Simulation summary

When tetragonal BaIr5B3 (P4/nbm) is calculated with r2SCAN meta-GGA, the magnetic moment per atom is 0.0 Bohr magnetons per atom.

We ran r2SCAN meta-GGA on tetragonal TiMo2In (P4/nmm) and found that its magnetic moment per atom is 0.0 Bohr magnetons per atom.

When orthorhombic TiW2O7 (Pnna) is calculated with r2SCAN+U+rVV10 (remark: the magnetic order is undecided), the magnetic moment per atom is 0.2 Bohr magnetons per atom.

When orthorhombic SrNb2O5 (Amm2) is calculated with r2SCAN meta-GGA, the magnetic moment per atom is 0.0 Bohr magnetons per atom.

We ran r2SCANh on monoclinic CuMg4V2O10 (C2) and found that its magnetic moment per atom is 0.0 Bohr magnetons per atom.

When tetragonal Rb3IrO4 (I4/mmm) is calculated with r2SCAN meta-GGA (remark: the magnetic order is undecided), the magnetic moment per atom is 0.0 Bohr magnetons per atom.

When monoclinic CaSmNiFeO6 (Pc) is calculated with HSE06 hybrid DFT (remark: 4f moments left out), the magnetic moment per atom is 0.5 Bohr magnetons per atom.

We ran r2SCAN meta-GGA on hexagonal Ti6Fe7Zn5 (P6_3/mmc) and found that its magnetic moment per atom is 0.5 Bohr magnetons per atom.

We ran r2SCAN meta-GGA on tetragonal In2GeO2 (P-42_1m) and found that its magnetic moment per atom is 0.0 Bohr magnetons per atom.

We ran r2SCAN meta-GGA on orthorhombic Be2CON2 (Pmn2_1) and found that its magnetic moment per atom is 0.0 Bohr magnetons per atom.

We ran r2SCAN+rVV10 on YTaF8 (Pm-3m) and found that its magnetic moment per atom is 0.0 Bohr magnetons per atom.

When cubic LuRu2Sb (Fm-3m) is calculated with r2SCAN meta-GGA, the magnetic moment per atom is 0.0 Bohr magnetons per atom.

When triclinic Si2CO2 (P1) is calculated with r2SCAN+rVV10, the magnetic moment per atom is 0.0 Bohr magnetons per atom.

We ran r2SCAN meta-GGA on Sc2Mn5 (P-1) (remark: the magnetic order is undecided) and found that its magnetic moment per atom is 0.2 Bohr magnetons per atom.

We ran r2SCAN+rVV10 on hexagonal BaBeSiO4 (P6_3) and found that its magnetic moment per atom is 0.0 Bohr magnetons per atom.

When trigonal MnAl3N4 (P3m1) is calculated with r2SCAN meta-GGA (remark: the magnetic order is undecided), the magnetic moment per atom is 0.0 Bohr magnetons per atom.